MgSb2F8, neutral fluorine vacancy (V_F) (site 1 of 3) in a sheet, 33-atom cell, from the pure elements / r²SCAN / formation energy 4.94 eV
Na2AuCoO4 in Amm2, (010) surface, 9.0 Å film / HSE (remark: not the ground state) / valence band maximum below the vacuum level 5.65 eV
BaPdGeSi2 (100) in I4mm, no. 107, 8.8 Å film / r2SCAN+rVV10 (remark: doubtful) / density of states N(E) averaged over approximately EF ± 0.2 eV 0.366 states/eV per atom
Fe4Cu3CdO12 in Im-3, no. 204, neutral oxygen vacancy (V_O), 40-atom cell / GAM / density of states N(E) averaged over approximately EF ± 0.4 eV 0.339 states/eV per atom / spin polarisation in the vicinity of the Fermi level -5.61 % / total magnetic moment per cell 28.13 Bohr magnetons / maximum local spin moment 3.584 Bohr magnetons
YGa3Al2 in P-3m1, no. 164, neutral yttrium vacancy (V_Y), 36-atom cell, from the pure elements / GGA-PBEsol (remark: doubtful) / formation energy 3.54 eV
LiVN2 in I-42d, no. 122 / HSE / calculated max. energy gap near EF 2.325 eV / calculated energy gap between occupied and unoccupied states 2.325 eV
PdAu12Ag3 in P4/mmm, no. 123, neutral hydrogen interstitial (H_i), 32-atom cell, from the pure elements / DFT-LDA (remark: doubtful: it includes the strain energy of another functional's geometry) / formation energy -0.02 eV
Zr3Ni2Si4 in C2/m, no. 12, substitutional hafnium on the zirconium site (Hf_Zr) (13-fold site), 1 in 9 / HSE / density of states N(E) averaged over approximately EF ± 0.4 eV 0.281 states/eV per atom
Nb4GaGe (101) in P4/mcc, no. 124, 8.0 Å film / r2SCAN+SOC / work function φ 3.91 eV
Ti3Mo4RuN8 in Cm, no. 8, neutral molybdenum vacancy (V_Mo) (site 2 of 4), 32-atom cell / HSE / density of states N(E) averaged over approximately EF ± 0.4 eV 0.296 states/eV per atom
GaAlAsSb in R3m, no. 160, neutral antimony-on-aluminum antisite (Sb_Al) (next to 3 As and 1 Sb), 32-atom cell, from the pure elements / GGA-PBEsol (remark: doubtful) / formation energy 1.77 eV
orthorhombic perovskite KNbO3 / HSE / lattice parameter a 3.944 Å / unit-cell edge length b 5.719 Å / unit cell dimension c 5.753 Å [experiment: a = 4.007 Å (perovskite, on the paper's own axes)]